ReOsO$_6$, isolated sheet by LDA → density of states within about 0.2 eV of the Fermi level 0.442 states/eV per atom, spin polarisation near the Fermi level 0.39 %, largest spin moment on one atom 0.486 μB
In$_4$Y$_2$O$_9$ (space group #8), under biaxial strain of +1% in the (001) plane by PET-MAD-S 1.6 (machine-learned potential) → energy relative to the unstrained cell 2.257 meV/atom, mean in-plane stress, positive in tension 2.788 GPa